Calculated properties

formula; case; functional; remark; integrated IR absorption intensity per cell, summed over both in-plane polarisations [km/mol]
α-cristobalite SiO2(101) slab bearing 4.9 single silanols (≡Si-OH) per square nanometer of surface; "band of the antisymmetric C-H stretch of CH3 bonded to two Al (the higher in wavenumber of 2 such; one mode per cell) at the reacting site after the step O-SiMe3* + Al2Me6 → O-Al2Me5* + SiMe4 (earlier: SiMe3(NMe2) binds at O-H and loses NMe2 as HNMe2), 1.6 nm² surface cell"; DFT-PBEsol; "not checked against measurements; the product may have lower forms; rough, from few k-points"; 0.3